Calculated properties

CH3C(C)O* dissociation to CH2C(C)O* + H* at the (10-15) surface of ruthenium by harmonic transition-state theory on r²SCAN+rVV10//rev-vdW-DF2 (remark: the same calculation in rev-vdW-DF2 missed its lab check on barriers) => log10 of the forward rate constant in s⁻¹ (200 °C) 10.2, log10 of the forward rate constant in s⁻¹ (300 °C) 10.6, log10 of the forward rate constant in s⁻¹ (400 °C) 10.8, log10 of the backward rate constant in s⁻¹ (300 °C, per site at unit coverages) 6.4
the reaction Mo((CH3)3CN)(N(CH3)2)* → Mo((CH3)3CN)* + N(CH3)2* on Mo(110) by harmonic transition-state theory on r²SCAN+rVV10//rev-vdW-DF2 (remark: the same calculation in rev-vdW-DF2 missed its lab check on barriers) => log10 of the forward rate constant in s⁻¹ (200 °C) 5.7, log10 of the forward rate constant in s⁻¹ (300 °C) 7.0, log10 of the forward rate constant in s⁻¹ (400 °C) 7.9